Calculated properties

Within HSE06 on r2SCAN+rVV10 geometries, non-polar orthorhombic (Pbcn) Hf0.5Zr0.5O2 with Si on 12.5% of the cation sites (stress-free, one quasi-random Hf14Zr14Si4O64 cell) (remark: not checked against measurements) is found to have an energy relative to the antipolar Pbca phase of -75.5 meV per formula unit.